Calculated properties

Crystal, Symmetry, Case, Theory, Remark, Result
amorphous In-Zn oxide (In:Zn = 1:2), -, "Zn atom (bonded to 5 O; 3.01 Å from the defect) at an O vacancy holding one H (charge -1; as H on metal; the missing O was bonded to 3 In and 2 Zn; nearest metals In at 1.8 Å, Zn at 2.1 Å, In at 2.3 Å, In at 2.8 Å and Zn at 2.9 Å)", DFT-r2SCAN, "such values missed their lab check; a learned potential made the glass; it may ionize in a larger cell; metals trap two of the electrons, and in HSE06 such forms are almost never as stable as charge +1", ⁶⁷Zn NMR quadrupolar coupling parameter C_Q -9.4 MHz; quadrupolar asymmetry 0.53
wurtzite GaN, -, "substitutional potassium impurity at the gallium site, charge 0, spin 1, about Cs symmetry, nucleus: Ga with 4 N at 1.92 to 1.96 Å, 1.96 Å from the atom with the most spin, mean of 2 alike", DFT-HSE06, the isotropic part lacks core polarization, isotropic hf interaction constant a of ⁶⁹Ga -39.5 MHz; ⁶⁹Ga anisotropic hyperfine parameter b (A∥ = a + 2b) -1.32 MHz
polar orthorhombic ZrO2 (space group Pca2₁), -, "(011) thin film, +2% biaxial misfit strain, collective polarization reversal passing through the tetragonal structure", r²SCAN+rVV10, -, mean anion displacement relative to the cations 0.533 Å; average effective charge carried by an anion during switching -1.94 e
amorphous InGaZnO4, -, "O atom (bonded to 1 In, 1 Ga and 1 Zn; 2.32 Å from the defect) at an O vacancy holding one H (charge -1; as H on metal; the missing O was bonded to 1 In, 1 Ga and 1 Zn; nearest metals Zn at 1.7 Å, In at 1.9 Å, Ga at 2.3 Å, Ga at 2.6 Å and Ga at 3.1 Å)", DFT-r2SCAN, "such values missed their lab check; a learned potential made the glass; it may ionize in a larger cell; metals trap two of the electrons, and in HSE06 such forms are almost never as stable as charge +1", C_Q (e²qQ/h) of ¹⁷O 5.55 MHz; quadrupolar asymmetry 0.13
3C-SiC, F-43m, "Rh on Si's site, 3C polytype, charge -1, spin 1, about Cs symmetry, nucleus: C with 4 Si at 1.88 to 1.90 Å, 4.76 Å from the atom with the most spin, mean of 4 alike, the higher in isotropic coupling's size of 2 such", DD-PBE0 on HSE06 geometries, the ground state is unsure, isotropic HFCC for ¹³C 7.50 MHz; anisotropic ¹³C HFC A_aniso (A∥ = A_iso + 2A_aniso) 0.42 MHz; atomic spin population (Voronoi partitioning) 0.009 electrons
N on Si's site near the interface of pseudomorphic Si0.75Ge0.25 on Si(001), -, "d = 2.4 Å into Si from interface 1, 4 bonded Si neighbours", DFT-r2SCAN, one site in one model; one charge is only metastable; the same calculation in HSE06 missed its lab check, +1/0 trap level above the Si0.75Ge0.25 valence band edge -0.13 eV
single Cu adatom on single-layer WS2 with its in-plane lattice constant expanded by 3% in both directions, -, -, r²SCAN+rVV10, -, "nearest-neighbor S distance at the lowest-energy site 2.24 Å; adatom height at the lowest-energy site, relative to the outermost atom of the clean surface 1.17 Å; QTAIM (Bader) charge at the minimum-energy site 0.45 e; magnitude of the adatom's Hirshfeld magnetic moment (spin only) at the lowest-energy site 0.24 μ_B"
AsGa, F-43m, "ordered alloy with Cd on 1 of 8 Ga sites, cell formula Ga7CdAs8, SG F-43m, charge 0, shear plane (111), shear direction [11-2], other σij = 0", DFT-r2SCAN, -, E_strain at shear strain γ = 42% 241.8 meV/atom; E_strain at shear strain γ = 45.5% 269.5 meV/atom
reaction MoI4* + SiI3* → MoI3* + SiI4* on hexagonal MoSi2(10-11) with Si termination, -, -, optB88-vdW//rev-vdW-DF2, the same calculation in rev-vdW-DF2 missed its lab check; the surface itself rearranges; an adsorbate has partly split, activation energy Ea (reference: reactants adsorbed separately) 1.58 eV
Al3Nb, I4/mmm, P(i) diffusion, RPBE on rescaled r²SCAN geometries, not checked against measurements, energy barrier to diffusion parallel to the (001) plane uncorrected for zero-point vibrations 0.59 eV; energy barrier to diffusion parallel to the (001) plane with zero-point vibrational energy from r2SCAN 0.57 eV
amorphous In-Zn oxide (In:Zn = 5:1), -, "Zn atom (neighbours O at 1.91, 1.93, 1.93 and 2.04 Å; nearest metal In at 2.76 Å), defect-free, quenched sample 4", HSE06 ΔSCF on r²SCAN geometries, not checked against measurements; a learned potential made the glass, ΔBE(Zn 2p) relative to the Zn mean in the defect-free film -0.02 eV
amorphous In-Ga oxide (In:Ga = 1:1), -, "In atom (with a share of the trapped electrons; neighbours O at 2.15, 2.18, 2.20 and 2.47 Å; nearest metal Ga at 2.70 Å; 2.86 Å from the defect) at interstitial H (charge -1; as a hydroxyl; nearest metals Ga at 2.3 Å, Ga at 2.5 Å, In at 2.6 Å, Ga at 2.6 Å and In at 2.9 Å)", DFT-r2SCAN, "a learned potential made the glass; metals trap two of the electrons, and in HSE06 such forms are almost never as stable as charge +1; includes a lasting rearrangement of the glass", "change in atomic-sphere s occupancy Δns (same atom, with the defect minus without) 0.12"